Computed values

At the HSE06 hybrid DFT level, Li_Ga-Mn_Ga in gallium nitride (charge 0, spin 1, about Cs symmetry, nucleus: Ga with 4 N at 1.92 to 2.03 Å, 3.19 Å from the atom with the most spin, mean of 2 alike) shows an e²qQ/h for ⁶⁹Ga of 23.7 MHz, a quadrupolar asymmetry parameter ηQ of 0.27, a local spin population from Voronoi analysis of 0.008 electrons, a PAW-sphere s spin population of the atom of 0.003 electrons and a Np↑ − Np↓ in the atom's PAW sphere of 0.006 electrons.